Simulation summary

Compound	Space group	System	Method	Remark	Mean Fermi velocity [×10⁵ m/s]
YIrSn	Pnma, #62	at the r2SCAN equilibrium geometry, lattice constants ordered b < a < c	DFT-PBEsol	-	5.09
PdSn4	Ccce	r2SCAN structure, axes c < a < b	DFT-r2SCAN	-	8.23
SrRu2P2	I4/mmm, #139	DFT-r2SCAN optimised crystal structure	LAK	-	6.03
BaPt2	Fd-3m, #227	DFT-r2SCAN optimised crystal structure	DFT-PBEsol	-	4.63
Ni12P5	I4/m, #87	DFT-r2SCAN optimised crystal structure	DFT-r2SCAN	-	3.02
SrPd2As2	I4/mmm, #139	DFT-r2SCAN optimised crystal structure	r2SCAN+SOC	-	6.98
Li2Pd	P6/mmm, #191	DFT-r2SCAN optimised crystal structure	LAK	the lattice has imaginary phonons at 295 K in one or more functionals	9.62
aluminum diboride	P6/mmm, #191	DFT-r2SCAN optimised crystal structure	DFT-PBEsol	-	15.1
SrPd3O4	Pm-3n, #223	DFT-r2SCAN optimised crystal structure	DFT-PBEsol	it has a gap, or nearly one, in some functional, so may be no metal	2.13
Y3PbC	Pm-3m	r2SCAN structure	DFT-PBEsol	-	4.43
GeP3	R-3m	r2SCAN structure	DFT-r2SCAN	-	8.53
Ca3Pd	Pnma, #62	r²SCAN meta-GGA geometry, axes labelled b, a, c from longest to shortest	r2SCAN+SOC	-	4.08
ZrTi2Ga4	I4/mmm	r2SCAN structure	r2SCAN+SOC	-	4.24
SrIr2B2	Fddd, #70	crystal structure from r²SCAN, cell edges a, b, c in order of increasing length	r2SCAN+SOC	-	4.35
orthorhombic osmium diboride	Pmmn, #59	crystal structure from r2SCAN, cell edges a, c, b in order of increasing length	LAK	-	7.03
Lu2Au	Pnma, #62	at the r2SCAN equilibrium geometry, lattice constants ordered b < a < c	LAK	-	3.56